DFT results

B5P3AsSb in R3m, +3.6% shear strain between [1-100] and [0001]; PET-OMat-S (machine-learned potential); lowest zone-center optical phonon frequency (negative if imaginary) 84.59 1/cm
Ni2B in I4/mcm, at 6 GPa; DFT-LDA; lowest zone-center optical phonon frequency (negative if imaginary) 162.9 1/cm